{"compound": "Al(N(CH3)3) adsorbed on W(110)", "method": "rev-vdW-DF2", "remark": "this method missed its lab check", "formation energy w.r.t. Al(s) + CH₄(g) + NH₃(g) + H₂(g) [eV]": 0.48}